F-terminated amorphous HfO2 (6.7 F nm⁻²), tricarbonyl(trimethylenemethane)ruthenium adsorbed on a full inhibitor layer of butanethiol (bound by BuSH + F* → C4H9S* + HF; 4.2 per nm²), slab cell with a surface area of 1.19 nm² by transition-state theory on ωB97M-V//r2SCAN+rVV10 (remark: not checked against measurements; one patch of a glass that a learned potential made; the slab has a lower form; with estimated vibrations) => Arrhenius activation energy of molecular desorption (250 °C) 0.65 eV, log10 of the rate constant of molecular desorption in s⁻¹ (150 °C) 9.8, log10 of the rate constant of molecular desorption in s⁻¹ (250 °C) 11.3, log10 of the rate constant of molecular desorption in s⁻¹ (350 °C) 12.3
amorphous Al2O3 with 7.2 OH/nm², functionalized by O-H* + MoO2Br2 → O-MoO2Br* + HBr, reaction MoO2Br* + H2 → MoHO2* + HBr, in-plane cell area 1.11 nm², pressure of the gas 10 Pa by transition-state theory on ωB97M-V//r2SCAN+rVV10 (remark: not checked against measurements; one patch of a glass that a learned potential made; the slab has a lower form) => Arrhenius activation energy of the reaction from the adsorbed state (250 °C) 1.78 eV, log10 of the rate constant of the reaction from the adsorbed state in s⁻¹ (250 °C) -6.5, log10 of the reverse rate constant in s⁻¹ (250 °C) 4.2, Arrhenius activation energy of desorption of the gaseous product (250 °C) 0.23 eV, log10 of the rate constant of desorption of the gaseous product in s⁻¹ (250 °C) 12.0, log10 of the reaction probability per collision (250 °C) -19.3
pristine Cu(111), reaction Hf(NMe2)4 → C8H23HfN4* + H* (by C-H scission; Hf(NMe2)4 = tetrakis(dimethylamido)hafnium) at a full inhibitor layer of butyltrihydroxysilane (bound by Si(nBu)(OH)3 → SiC4H11O3* + ½ H2; 5.4 per nm²), less one molecule per cell,, in-plane cell area 1.48 nm², pressure of the gas 10 Pa by transition-state theory on optB88-vdW//r2SCAN+rVV10 (remark: not checked against measurements; from a constrained structure, not a true saddle; the final products' energy is unknown; the inhibitors move aside, over an unknown barrier; the reference layer relaxed to a lower form; with estimated vibrations) => log10 of the net rate per site in s⁻¹, ignoring competing reactions (150 °C) -34.0, log10 of the net rate per site in s⁻¹, ignoring competing reactions (250 °C) -28.5, log10 of the net rate per site in s⁻¹, ignoring competing reactions (350 °C) -24.8
β-Si3N4(0001) surface terminated with 6.0 Si-H and 6.0 NH groups per nm², reaction Si-H* + HfCp(NMe2)3 → Si-NMe2* + HfH(C5H5)(NMe2)2 (HfCp(NMe2)3 = (cyclopentadienyl)tris(dimethylamido)hafnium), slab cell with a surface area of 1.50 nm² by ωB97M-V//r2SCAN+rVV10 (remark: not checked against measurements) => reaction energy (from the separated reactants to the adsorbed products) -0.93 eV, reaction energy (from the separated reactants to the separated products) 0.06 eV, desorption energy of the gaseous product 0.98 eV
disordered RuO2 on Ru(0001) with an OH density of 3.8 nm⁻² (ruthenium native-oxide model), reaction O-H* + Ru(EtCp)2 → O-Ru(EtCp)* + EtCpH (Ru(EtCp)2 = bis(ethylcyclopentadienyl)ruthenium) at a full inhibitor layer of aniline (bound by aniline + OH* → C6H6N* + H2O; 3.8 per nm²), less one molecule per cell,, slab cell with a surface area of 1.57 nm² by r2SCAN+rVV10 (remark: not checked against measurements; one patch of a glass that a learned potential made) => reaction energy (from the separated reactants to the separated products) 1.14 eV
pristine Mo(110), reaction C2H5O* → C2H5* + O* at a full inhibitor layer of ethanol (bound by EtOH → C2H5O* + ½ H2; 5.9 per nm²), slab cell with a surface area of 1.54 nm² by transition-state theory on optB88-vdW//r2SCAN+rVV10 (remark: r2SCAN+rVV10 missed its lab check on layers' densities and losses; the loss may only thin the layer; the product can fall back, so it assumes a further step that takes 1 s; the products may lie far above their lowest places; the reference surface relaxed to a lower form; the top and products are at different molecules of the layer; with estimated vibrations) => log10 of the net rate per site in s⁻¹, ignoring competing reactions (150 °C) 4.4, log10 of the net rate per site in s⁻¹, ignoring competing reactions (250 °C) 6.1, log10 of the net rate per site in s⁻¹, ignoring competing reactions (350 °C) 5.7, log10 of the net rate per site in s⁻¹, ignoring competing reactions (450 °C) 4.9
clean TiN (100) facet, reaction Ru(EtCp)2 → C14H17Ru* + H* (by C-H scission, on the surface's metal atoms; Ru(EtCp)2 = bis(ethylcyclopentadienyl)ruthenium) at a full inhibitor layer of (dimethylamino)dimethyl(octyl)silane (bound by SiMe2(nOct)(NMe2) → SiC12H28N* + ½ H2; 1.1 per nm²), slab cell with a surface area of 1.78 nm² by r2SCAN+rVV10 (remark: not checked against measurements) => transition-state energy (relative to the separated reactants) 1.12 eV, shift of the transition-state energy by the inhibitor (inhibited less uninhibited surface, each at its best site) 0.80 eV, reaction energy (from the separated reactants to the adsorbed products) 0.86 eV
a-SiO2 (4.1 OH/nm²), reaction O-H* + Ru(EtCp)2 → O-Ru(EtCp)* + EtCpH (Ru(EtCp)2 = bis(ethylcyclopentadienyl)ruthenium) at a full inhibitor layer of (tert-butyl)(dimethylamino)dimethylsilane (bound by SiMe2(tBu)(NMe2) + H* → SiC6H15* + C2H7N; 2.1 per nm²), less one molecule per cell,, in-plane cell area 1.45 nm², pressure of the gas 10 Pa by transition-state theory on ωB97M-V//r2SCAN+rVV10 (remark: not checked against measurements; a higher saddle may lie on the way; an unconfirmed saddle; one patch of a glass that a learned potential made; the slab has a lower form; with estimated vibrations) => log10 of the net rate per site in s⁻¹, ignoring competing reactions (150 °C) -23.4, log10 of the net rate per site in s⁻¹, ignoring competing reactions (250 °C) -19.6, log10 of the net rate per site in s⁻¹, ignoring competing reactions (350 °C) -17.0
pristine Ru(0001), reaction HfCl4 → HfCl4* (between the inhibitors) at a full inhibitor layer of (dimethylamino)dimethyl(octyl)silane (bound by SiMe2(nOct)(NMe2) → SiC12H28N* + ½ H2; 1.9 per nm²), less one molecule per cell,, in-plane cell area 1.57 nm², pressure of the gas 10 Pa by transition-state theory on optB88-vdW//r2SCAN+rVV10 (remark: not checked against measurements; from a constrained structure, not a true saddle; the inhibitors move aside, over an unknown barrier; the reference layer relaxed to a lower form; the top may be a constrained point on the way into the layer; with estimated vibrations) => log10 of the reverse rate constant in s⁻¹ (250 °C) -5.0, log10 of the reaction probability per collision (250 °C) 0.0
pristine W(110), reaction [C3H4F3S]* + MoCl5 → Cl* + [C3H4F3S]MoCl4 at a full inhibitor layer of CF3C2H4SH (bound by CF3C2H4SH → C3H4SF3* + ½ H2; 6.1 per nm²), in-plane cell area 1.48 nm², pressure of the gas 10 Pa by transition-state theory on r2SCAN+rVV10 (remark: not checked against measurements; from a constrained structure, not a true saddle; the top may be a constrained point on the way into the layer; with estimated vibrations) => log10 of the prefactor of the reaction from the adsorbed state in s⁻¹ (400 °C) 11.8, log10 of the rate constant of the reaction from the adsorbed state in s⁻¹ (400 °C) -27.2
Si0.5Ge0.5(100), with OH on each dimer's Si and H on its Ge, on alternate sides of the row, MoF6 adsorbed, 1.22 nm² cell by r2SCAN+rVV10 (remark: not checked against measurements; an electron probably moves on adsorption; one random arrangement of the alloy) => molecular adsorption energy (negative if bound) -1.02 eV
(0001) surface of wurtzite CoO bearing 5.7 bridging OH groups per square nanometre, representing cobalt native oxide, reaction O-[C3H9Si]* + Ru(EtCp)2 → O-Ru(EtCp)* + [C3H9Si]EtCp (Ru(EtCp)2 = bis(ethylcyclopentadienyl)ruthenium) at a full inhibitor layer of (dimethylamino)trimethylsilane (bound by SiMe3(NMe2) + H* → SiC3H9* + C2H7N; 2.8 per nm²), less one molecule per cell,, slab cell with a surface area of 1.40 nm² by optB88-vdW//r2SCAN+rVV10 (remark: not checked against measurements; this method nearly closes the oxide's gap) => reaction energy (from the separated reactants to the adsorbed products) 1.96 eV, reaction energy (from the separated reactants to the separated products) 2.56 eV
pristine Rh(111), reaction Ru(EtCp)2 → Ru(EtCp)* + EtCp* (Ru(EtCp)2 = bis(ethylcyclopentadienyl)ruthenium) at a full inhibitor layer of aniline (bound by aniline → C6H6N* + ½ H2; 3.0 per nm²), in-plane cell area 0.99 nm², pressure of the gas 10 Pa by transition-state theory on rev-vdW-DF2//r2SCAN+rVV10 (remark: not checked against measurements; an unconfirmed saddle; crowded by its periodic images; its electronic state is in doubt; r2SCAN+rVV10's magnetism here may be an artefact; the inhibitors move aside, over an unknown barrier; with estimated vibrations) => log10 of the rate constant of the reaction from the adsorbed state in s⁻¹ (250 °C) -25.2
Cu2O(100) with 5.6 bridging OH per nm² (a model of copper's native oxide), carrying the product of O-H* + Mo(NMe2)4 → O-Mo(NMe2)3* + HNMe2, H2 adsorbed, slab cell with a surface area of 1.43 nm² by rev-vdW-DF2//r2SCAN+rVV10 (remark: not checked against measurements) => molecular adsorption energy (negative if bound) -0.02 eV
amorphous WO3 with an OH density of 4.1 nm⁻², as a model of native W oxide, reaction [C2H3O2]* + MoCl5 → Cl* + [C2H3O2]MoCl4 at a full inhibitor layer of acetic acid (bound by AcOH + OH* → C2H3O2* + H2O; 3.4 per nm²), slab cell with a surface area of 1.46 nm² by rev-vdW-DF2//r2SCAN+rVV10 (remark: not checked against measurements; one patch of a glass that a learned potential made) => reaction energy (from the separated reactants to the adsorbed products) -0.68 eV, reaction energy (from the separated reactants to the separated products) -0.08 eV
bare c-TaN(100) (distorted), inhibitor layer of pyridine (bound by pyridine → C5H4N* + ½ H2), slab cell with a surface area of 1.54 nm² by optB88-vdW//r2SCAN+rVV10 (remark: r2SCAN+rVV10 missed its lab check on layers' densities and losses; its electronic state is in doubt; r2SCAN+rVV10's magnetism here may be an artefact) => saturation coverage (until sites run out or further molecules gain over 1.5 eV less than the first) 5.2 molecules per nm²
pristine Co(0001), reaction CoCp2 → Co(C5H5)* + C5H5* (CoCp2 = bis(cyclopentadienyl)cobalt) at a full inhibitor layer of butanethiol (bound by BuSH → C4H9S* + ½ H2; 6.1 per nm²), less one molecule per cell,, slab cell with a surface area of 1.47 nm² by optB88-vdW//r2SCAN+rVV10 (remark: not checked against measurements; a surface atom is drawn up, over an unknown barrier; from a constrained structure, not a true saddle; the inhibitors move aside, over an unknown barrier) => transition-state energy (relative to the separated reactants) 3.65 eV, shift of the transition-state energy by the inhibitor (inhibited less uninhibited surface, each at its best site) 4.49 eV
model native oxide of Mo: a-MoO3, 4.1 OH nm⁻², reaction C4H10O3P* + H2O → BuPO3H2 + OH* at a full inhibitor layer of butylphosphonic acid (bound by BuPO3H2 + OH* → PC4H10O3* + H2O; 3.4 per nm²), slab cell with a surface area of 1.46 nm² by r2SCAN+rVV10 (remark: this method missed its lab check on layers' densities and losses; one patch of a glass that a learned potential made) => reaction energy (from the separated reactants to the separated products) 1.08 eV
bare Pt(111), tetrakis(dimethylamido)hafnium adsorbed on a full inhibitor layer of butanal (bound by butanal → C4H7O* + ½ H2; 5.4 per nm²), 1.67 nm² cell, gas at 10 Pa by transition-state theory on r2SCAN+rVV10 (remark: not checked against measurements; the reference layer relaxed to a lower form; with estimated vibrations) => log10 of the equilibrium fractional coverage by the intact molecule, ignoring reactions (250 °C) -10.0